{"compound": "orthorhombic TaCd", "space_group": "Cmme", "method": "DFT-HSE06", "N(E) within ~0.2 eV of E_F [states/eV per atom]": 0.330, "mean carrier speed at the Fermi energy [10⁵ m/s]": 7.045}
{"compound": "cubic Rn", "space_group": "Im-3m", "system": "pressure: 6 GPa", "method": "B1WC", "computed E_g [eV]": 5.53}